{"formula": "hydroxylated m-HfO2(-111) with terminal and bridging OH coverages of 2.3 and 2.3 nm⁻²", "case": "surface O atom (bonded to 3 Hf, and to Si of the adsorbate; 1.0 Å below the adsorbate-free surface's top heavy atom) beside intact adsorbed Si2Cl6, coverage = 0.76/nm2", "xc": "r2SCAN+rVV10", "remark": "partly dissociated, with a bond stretched by over 18%; at best metastable, as a reacted form is lower", "shortest O-Hf bond distance [Å]": 2.22, "longest O–Hf bond [Å]": 2.43, "surface–adsorbate O–Si bond length [Å]": 1.74}